ωB97M-V/SMD//B3LYP-D4 gives the first intermediate in the aqueous cleavage of the Si-O bond of Si(OH)3-OSiH3 (a cluster model of SiO2) by water (4 further explicit waters, in pure water, associative path; at this point: adduct) a Wiberg index of the scissile Si–O bond to the leaving group of 0.55, an IAO charge on the central Si atom of 1.86 e and a leaving O atom charge (IAO) of -1.04 e.

LC-ωPBE-D3(BJ)/SMD//B3LYP-D4 with no outer waters and a literature proton hydration energy gives ligand substitution in aqueous medium ([Hf(SO₄)(OH)₂(H₂O)₃] + H⁺ + HSO₄⁻ ⇄ [Hf(SO₄)₂(H₂O)₄] + H₂O) (ligand, in any protonation state: sulfate) (remark: not checked against measurements, and ωB97M-V/SMD's mean absolute error on binding constants is 8.1 log units) a log Keq at 25 °C of 8.0.